Simulation summary

HSE06 predicts that Bi1 F6 O1 Ta1 in Cmme has a calculated band gap of 4.83 eV.